Calculated properties

r²SCAN with semicore states run on amorphous InGaZnO4 of low density (4.75 g/cm³), O atom (bonded to 2 Ga and 1 Zn at 1.83 to 2.06 Å), defect-free, quenched sample 5 (remark: such values missed their lab check; a learned potential made the glass) finished: nuclear quadrupole coupling constant C_Q of ¹⁷O = 5.44 MHz